Formula & Case & Functional & Mean distance from Al to 4 O neighbours (for the defect's Al) [Å] & Net spin moment [μB] \\
\hline
zircon-type HfO$_4$Si & Al on the Si site next to Ti on the Hf site, charge -1, Cs symmetry & r²SCAN & 1.734 & 0 \\